- MgNb2B6 (P6/mmm, hexagonal): r2SCAN superconducting Tc for a Coulomb pseudopotential of 0.10 0.26 K, superconducting Tc for a Coulomb pseudopotential of 0.16 0.00 K
- β-V2N (P-31m): r2SCAN superconducting Tc for a Coulomb pseudopotential of 0.10 2.2 K, superconducting Tc for a Coulomb pseudopotential of 0.16 0.50 K
- YRh2Ge2 (I4/mmm, tetragonal): r2SCAN superconducting Tc for a Coulomb pseudopotential of 0.10 0.94 K, superconducting Tc for a Coulomb pseudopotential of 0.16 0.15 K
- L21 ScPd2Al: r2SCAN superconducting Tc for a Coulomb pseudopotential of 0.10 1.3 K, superconducting Tc for a Coulomb pseudopotential of 0.16 0.43 K
- Zr4CuP (P4/mcc): r2SCAN superconducting Tc for a Coulomb pseudopotential of 0.10 1.3 K, superconducting Tc for a Coulomb pseudopotential of 0.16 0.30 K
- β-Ta (P-42_1m, tetragonal): r2SCAN superconducting Tc for a Coulomb pseudopotential of 0.10 3.7 K, superconducting Tc for a Coulomb pseudopotential of 0.16 1.8 K
- SrMg (Pm-3m, cubic): r2SCAN superconducting Tc for a Coulomb pseudopotential of 0.10 0.10 K, superconducting Tc for a Coulomb pseudopotential of 0.16 0.00 K
- SrPt2Si (P6222): r2SCAN superconducting Tc for a Coulomb pseudopotential of 0.10 0.79 K, superconducting Tc for a Coulomb pseudopotential of 0.16 0.17 K
- YNiAl4Ge2 (R-3m, rhombohedral): r2SCAN superconducting Tc for a Coulomb pseudopotential of 0.10 0.00 K, superconducting Tc for a Coulomb pseudopotential of 0.16 0.00 K
- V2CP MAX phase (P6_3/mmc, hexagonal): r2SCAN superconducting Tc for a Coulomb pseudopotential of 0.10 0.66 K, superconducting Tc for a Coulomb pseudopotential of 0.16 0.00 K
- L12 Pt3Zn: PBEsol+SOC superconducting Tc for a Coulomb pseudopotential of 0.10 3.0 K, superconducting Tc for a Coulomb pseudopotential of 0.16 1.3 K
- Ti5GaAl4 (P4/mmm, tetragonal): r2SCAN superconducting Tc for a Coulomb pseudopotential of 0.10 0.69 K, superconducting Tc for a Coulomb pseudopotential of 0.16 0.00 K
- CaGe (Cmcm): r2SCAN superconducting Tc for a Coulomb pseudopotential of 0.10 0.00 K, superconducting Tc for a Coulomb pseudopotential of 0.16 0.00 K
- Sc8C3N (R-3m, rhombohedral): r2SCAN superconducting Tc for a Coulomb pseudopotential of 0.10 0.00 K, superconducting Tc for a Coulomb pseudopotential of 0.16 0.00 K
- hexagonal HfB2: r2SCAN superconducting Tc for a Coulomb pseudopotential of 0.10 0.00 K, superconducting Tc for a Coulomb pseudopotential of 0.16 0.00 K
- Au3TiTe4 (P-43m, cubic): r2SCAN superconducting Tc for a Coulomb pseudopotential of 0.10 2.6 K, superconducting Tc for a Coulomb pseudopotential of 0.16 1.5 K
- NbNi3 (Pmmn, orthorhombic): r2SCAN superconducting Tc for a Coulomb pseudopotential of 0.10 0.00 K, superconducting Tc for a Coulomb pseudopotential of 0.16 0.00 K
- Nb3Ru4Cu (I4/mmm): r2SCAN superconducting Tc for a Coulomb pseudopotential of 0.10 2.4 K, superconducting Tc for a Coulomb pseudopotential of 0.16 0.70 K
- Y3Mg7Ru (P6_3/mmc, hexagonal): r2SCAN superconducting Tc for a Coulomb pseudopotential of 0.10 0.00 K, superconducting Tc for a Coulomb pseudopotential of 0.16 0.00 K
- L12 LaSn3: r2SCAN superconducting Tc for a Coulomb pseudopotential of 0.10 7.5 K, superconducting Tc for a Coulomb pseudopotential of 0.16 5.4 K
- ScSi (Pnma): r2SCAN superconducting Tc for a Coulomb pseudopotential of 0.10 0.00 K, superconducting Tc for a Coulomb pseudopotential of 0.16 0.00 K
- NiCu3 (I4/mmm, tetragonal): r2SCAN superconducting Tc for a Coulomb pseudopotential of 0.10 0.00 K, superconducting Tc for a Coulomb pseudopotential of 0.16 0.00 K
- Sc3InO (Pm-3m, cubic): r2SCAN superconducting Tc for a Coulomb pseudopotential of 0.10 0.45 K, superconducting Tc for a Coulomb pseudopotential of 0.16 0.00 K
- Y2Sn5 (Pmmn, orthorhombic): r2SCAN superconducting Tc for a Coulomb pseudopotential of 0.10 0.79 K, superconducting Tc for a Coulomb pseudopotential of 0.16 0.15 K
- YNi12B6 (R-3m, rhombohedral): r2SCAN superconducting Tc for a Coulomb pseudopotential of 0.10 0.00 K, superconducting Tc for a Coulomb pseudopotential of 0.16 0.00 K
- D03 Ta3W (Fm-3m): PBEsol+SOC superconducting Tc for a Coulomb pseudopotential of 0.10 3.4 K, superconducting Tc for a Coulomb pseudopotential of 0.16 1.4 K
- Pd2Ga3 (P-3m1, trigonal): r2SCAN superconducting Tc for a Coulomb pseudopotential of 0.10 0.86 K, superconducting Tc for a Coulomb pseudopotential of 0.16 0.17 K
- BaSrCuGeSi2 (Fmmm, orthorhombic): r2SCAN superconducting Tc for a Coulomb pseudopotential of 0.10 0.00 K, superconducting Tc for a Coulomb pseudopotential of 0.16 0.00 K
- L21 ScPd2In: r2SCAN superconducting Tc for a Coulomb pseudopotential of 0.10 0.74 K, superconducting Tc for a Coulomb pseudopotential of 0.16 0.17 K
- MoRh2Zn (P4/mmm, tetragonal): r2SCAN superconducting Tc for a Coulomb pseudopotential of 0.10 2.2 K, superconducting Tc for a Coulomb pseudopotential of 0.16 0.64 K
- D0a TiCu3: r2SCAN superconducting Tc for a Coulomb pseudopotential of 0.10 0.24 K, superconducting Tc for a Coulomb pseudopotential of 0.16 0.00 K
- TiAl3-type TaGa3: r2SCAN superconducting Tc for a Coulomb pseudopotential of 0.10 0.00 K, superconducting Tc for a Coulomb pseudopotential of 0.16 0.00 K